Computed values

| Compound | Space group | Theory | λep (r2SCAN) |
|---|---|---|---|
| Zn3Ni2Sc3 | P-62m | linear response in r²SCAN | 0.59 |
| Pd5BaGe3 | Cmcm | linear response in r²SCAN | 0.41 |
| AuPb3 | I-42m | linear response in r²SCAN | 1.33 |
| VB3 | C2/m | linear response in r²SCAN | 0.21 |
| Pt3La2Si | P21/m | linear response in r²SCAN | 0.69 |
| TaTiN | P3m1 | linear response in r²SCAN | 0.21 |
| ordered Hf0.5Zr0.5Ru | Fm-3m | linear response in r²SCAN | 0.13 |
| Bi8Pd3Rh | P2/m | linear response in r²SCAN | 0.43 |
| Ta4SiC2 | Cmcm | linear response in r²SCAN | 0.46 |
| Zr3HfO | C2/m | linear response in r²SCAN | 0.35 |
| La4Si2I3 | P-3m1 | linear response in r²SCAN | 0.26 |
| InNi5Sc12 | Immm | linear response in r²SCAN | 0.65 |
| Ga8Ag3Mg3 | Immm | linear response in r²SCAN | 0.41 |
| Ga5Pt3Y2 | Cmc21 | linear response in r²SCAN | 0.56 |
| SnSc3N2 | P63/mmc | linear response in r²SCAN | 0.17 |
| ZnZr3O | Cmcm | linear response in r²SCAN | 0.50 |
| Ti2GaGe3 | Amm2 | linear response in r²SCAN | 0.22 |
| hexagonal HfB2 | - | linear response in r²SCAN | 0.14 |
| AlB2-type VB2 | P6/mmm | linear response in r²SCAN | 0.32 |
| Pt2LaB2C | I4/mmm | linear response in r²SCAN | 0.85 |
| AgPt5Ba12 | C2/m | linear response in r²SCAN | 0.17 |
| TaSc4N5 | C2/m | linear response in r²SCAN | 0.50 |
| Cu2RhBa | R3m | linear response in r²SCAN | 0.21 |
| ZrNb2C3 | P-3m1 | linear response in r²SCAN | 0.72 |
| Ta2Co | I4/mcm | linear response in r²SCAN | 0.54 |
| La3Ni4Ge4 | Immm | linear response in r²SCAN | 0.65 |
| Sn2Se3 | P-3m1 | linear response in r²SCAN | 0.74 |
| Nb5Sb4 | I4/m | linear response in r²SCAN | 0.37 |
| MgZnGa2 | Pnma | linear response in r²SCAN | 0.49 |
| rock salt HfN | - | linear response in r²SCAN | 0.96 |
| Pd4SnSb3 | Imm2 | linear response in r²SCAN | 0.47 |
| Ni2Sc6N | P21/c | linear response in r²SCAN | 0.88 |